Calculated properties

Within DFT (r2SCAN), NbPd2Au [Pmmn] is found to have a ⟨V_Bader⟩(Nb) of 13.0 Å3, a ⟨V_Bader⟩(Pd) of 16.2 Å3 and a ⟨V_Bader⟩(Au) of 18.4 Å3. Y2RuIrGa4 [Amm2] was studied in DFT (r2SCAN), where its 4d orbital population per Y atom (occupied states) equals 2.0, its Y 4d-band center vs. EF (occupied states) equals -2.67 eV, its 4d orbital population per Ru atom (occupied states) equals 7.5, its Ru 4d-band center vs. EF (occupied states) equals -1.94 eV, its 5d orbital population per Ir atom (occupied states) equals 8.1 and its Ir 5d-band center vs. EF (occupied states) equals -2.73 eV.